PbO₂ (lead oxide) [C2/m] | HSE06 with spin–orbit coupling | conductivity-to-relaxation-time ratio (undoped, most conductive direction, 600 K) 0.0090 ×10¹⁸ per Ω m s | conductivity-to-relaxation-time ratio (undoped, most conductive direction, 900 K) 0.20 ×10¹⁸ per Ω m s | second-largest eigenvalue of the σ/τ tensor at zero doping and 600 K 0.0080 ×10¹⁸ per Ω m s | second-largest eigenvalue of the σ/τ tensor at zero doping and 900 K 0.18 ×10¹⁸ per Ω m s | smallest principal value of intrinsic σ/τ at 600 K 0.0065 ×10¹⁸ per Ω m s | smallest principal value of intrinsic σ/τ at 900 K 0.15 ×10¹⁸ per Ω m s
Bi2Ge3S6 [R3m] | HSE06 with spin–orbit coupling | intrinsic c-axis conductivity normalised by the relaxation time τ at 300 K 7.9 ×10¹⁸ per Ω m s | intrinsic c-axis conductivity normalised by the relaxation time τ at 600 K 7.9 ×10¹⁸ per Ω m s | intrinsic c-axis conductivity normalised by the relaxation time τ at 900 K 8.2 ×10¹⁸ per Ω m s
BaHgS₂ (barium mercury sulfide) [Pmc2₁] | HSE06 with spin–orbit coupling | intrinsic a-axis conductivity normalised by the relaxation time τ at 900 K 5.6e-05 ×10¹⁸ per Ω m s | b-axis electrical conductivity per relaxation time σ/τ of the undoped material at 900 K 1.5e-05 ×10¹⁸ per Ω m s | intrinsic c-axis conductivity normalised by the relaxation time τ at 900 K 2.4e-05 ×10¹⁸ per Ω m s
BaSrTiSe4 [P21/m] | r²SCAN with spin–orbit coupling | σ/τ at zero doping and T = 900 K 3.9e-05 ×10¹⁸ per Ω m s